Calculated properties

HSE06@PBE gives ordered W0.25Mo0.75S2 (Pmm2, orthorhombic) a calculated electronic band gap of 1.26 eV.